Computed values

| formula | case | functional | remark | result |
|---|---|---|---|---|
| α-cristobalite SiO2(101) surface with a single-silanol density of 4.9 nm⁻² | reaction O-SiMe3* + H2O → O-H* + SiMe3(OH) (inhibitor's displacement; following O-H* + SiMe3(NMe2) → O-SiMe3* + HNMe2; the grafted Si is bonded to one O of the surface), in-plane supercell area 1.63 nm² | rev-vdW-DF2//r2SCAN+rVV10 | not checked against measurements | Ea from the adsorbed state 1.64 eV; transition state energy with respect to the isolated reactants 1.01 eV; energy barrier of the reverse surface reaction, from adsorbed products 1.40 eV |
| Si(111) with one H on each top Si atom | etch step (*Si)SiBr3 → *SiBr + SiBr2(g) (SiBr2 leaving), 1.15 nm² slab cell | HSE06-D3(BJ)//r2SCAN+rVV10 | r2SCAN+rVV10 missed its lab check on barriers | energy barrier 1.73 eV; transition-state energy relative to the adsorbed products 0.24 eV; highest overall barrier between any state and a later state, with the desorption step counted 2.01 eV |